DFT results

r2SCAN with semicore states predicts that an In atom (bonded to 6 O at 2.15 to 2.25 Å) in amorphous InGaZnO4 of low density (5.53 g/cm³) (defect-free, quenched sample 2) (remark: such values missed their lab check, which had only other elements; a learned potential made the glass; the sign means little, as η is near 1) has a ¹¹⁵In quadrupole coupling C_Q (eQV_zz/h) of 137 MHz.
transition-state theory on r2SCAN+rVV10 predicts that the reaction Ru(tmm)(CO)3 → C7H5O3Ru* + H* (by C-H scission; Ru(tmm)(CO)3 = tricarbonyl(trimethylenemethane)ruthenium) at a full inhibitor layer of acetic acid (bound by AcOH → C2H3O2* + ½ H2; 7.6 per nm²), less one molecule per cell, on bare Ru(0001) surface (1.57 nm² cell, gas at 10 Pa) (remark: not checked against measurements; with estimated vibrations) has an activation energy for reaction out of the adsorbed state from the Arrhenius equation at 250 °C of 1.85 eV, a base-10 logarithm of the Arrhenius A factor for reaction from the adsorbed precursor state in s⁻¹ at 250 °C of 12.5, a common logarithm of the forward reaction rate coefficient (per second, from the adsorbed state) at 250 °C of -5.3, a log kb (base 10, backward reaction, s⁻¹) at 250 °C of 8.3 and a log10 of the reaction probability per impingement at T = 250 °C of -19.5.